DFT results

1. SiH2Cl adsorbed at Co/Si-terminated CoSi(100) with 3.2 nm⁻² of pre-adsorbed Me-amd, 1.56 nm² cell, Me-amd: N,N'-dimethylacetamidinate: r²SCAN+rVV10//rev-vdW-DF2 (remark: the same calculation in rev-vdW-DF2 missed its lab check on clean surfaces; the layer has a lower arrangement that the search missed; the slab's lower magnetic state isn't used; the clean surface's cell may differ in width) change in adsorption energy from the clean surface (positive if weaker) 0.83 eV
2. N2H4 adsorbate on Ru(0001) with a preadsorbed chd density of 1.9 nm⁻², 1.59 nm² cell, chd: 1,3-cyclohexadiene: optB88-vdW//rev-vdW-DF2 (remark: the same calculation in rev-vdW-DF2 missed its lab check on clean surfaces; the clean surface's cell may differ in width) change in adsorption energy from the clean surface (positive if weaker) 0.39 eV
3. OH on Rh(211) in the presence of preadsorbed Cp (1.7 × 10¹⁴ cm⁻²), 1.78 nm² of surface per periodic cell: optB88-vdW//rev-vdW-DF2 (remark: the same calculation in rev-vdW-DF2 missed its lab check on clean surfaces; the search may have missed a lower arrangement of the layer; the clean surface's cell may differ in width) change in adsorption energy from the clean surface (positive if weaker) 0.04 eV
4. SiH3SiHSiH3 on the Si-terminated CoSi2(111) surface bearing 1.3 N,N′-diisopropylacetamidinate ligands per nm², 1.49 nm² cell, iPr-amd: N,N'-diisopropylacetamidinate: RPBE//rev-vdW-DF2 (remark: the same calculation in rev-vdW-DF2 missed its lab check on clean surfaces; an adsorbed state may be short-lived; a bond is so stretched that an adsorbate may be little more than its pieces; the clean surface was searched harder than the layer; the clean surface's cell may differ in width) change in adsorption energy from the clean surface (positive if weaker) 1.63 eV
5. atomic H adsorbed on Al/Sc-terminated Al3Sc(111) precovered with 2.5 Me-amd per nm², 2.03 nm² cell, Me-amd: N,N'-dimethylacetamidinate: optB88-vdW//rev-vdW-DF2 (remark: the same calculation in rev-vdW-DF2 missed its lab check on clean surfaces; the clean surface's cell may differ in width) change in adsorption energy from the clean surface (positive if weaker) 0.06 eV
6. Rh(CH2CHCH2)(CO) adsorbed on a MnP-type RhSi(011) slab (axes b < a < c), Si-terminated and precovered with 15.2 Si per nm², 1.58 nm² of surface per periodic cell: r²SCAN+rVV10//rev-vdW-DF2 (remark: the same calculation in rev-vdW-DF2 missed its lab check on clean surfaces; the clean surface was searched harder than the layer) change in adsorption energy from the clean surface (positive if weaker) 0.36 eV
7. WCl5 on the Si-terminated (112) surface of tetragonal WSi2 bearing 4.8 CH3 species per nm², 1.24 nm² of surface per periodic cell: r²SCAN+rVV10//rev-vdW-DF2 (remark: the same calculation in rev-vdW-DF2 missed its lab check on clean surfaces; an adsorbed state may be short-lived; it binds differently on the clean surface) change in adsorption energy from the clean surface (positive if weaker) 2.49 eV
8. H2 adsorbed on the Mo(321) surface at an ethylbenzene precoverage of 1.8 nm⁻², 1.67 nm² cell, PhEt: ethylbenzene: optB88-vdW//rev-vdW-DF2 (remark: the same calculation in rev-vdW-DF2 missed its lab check on clean surfaces; it may split as it lands; the clean surface's cell may differ in width) change in adsorption energy from the clean surface (positive if weaker) 0.14 eV